At the r2SCAN level, Na3BN2 (P21/c) shows an average Bader charge of Na of 0.83 e, an average Bader charge of B of 2.05 e and an average Bader charge of N of -2.28 e.
At the r2SCAN level, ScZrPt2Sn2 (R3m) shows an unscreened plasma energy of the conduction electrons of 2.66 eV, a minimum Drude plasma frequency over polarization directions of 2.34 eV, an energy of the lowest-lying plasmon of 13.76 eV, a solar absorptance of an opaque sample of 59 %, a visible light transmission (VLT) through a 10 nm film of 27 % and a hyperbolic bandwidth of 0.00 eV.